formula  system  theory  remark  thermodynamic charge transition level ε(+2/+1) referenced to the GaAs valence band maximum [eV]
As dangling bond (backed by two Ga) with O in place of the As near the interface of Al2O3 on As-terminated GaAs(001)  0.7 Å into the GaAs from interface 1, the upper As-terminated (001) face of GaAs against Al2O3  TASK  one site in one model; one charge is only metastable; the defect moves or rebonds away from this site; the carrier is trapped on other atoms nearby; its depth differs with its charge; the same calculation in HSE06 missed its lab check  -1.81